Computed values

We ran DFT (LDA) on In$_4$Se$_3$S (space group #160) (remark: doubtful: it includes the strain energy of another functional's geometry) and found that its enthalpy of mixing ΔH$_{mix}$ from the R3m end members InSe and InS is 4.627 meV atom⁻¹.